{"formula": "MgNiO2", "sg": "C2/m", "xc": "r²SCAN+U", "volume [Å³/atom]": 9.2}
{"formula": "Cs6Mg5RuBr18", "sg": "P-31m", "xc": "r²SCAN+rVV10", "volume [Å³/atom]": 31.4}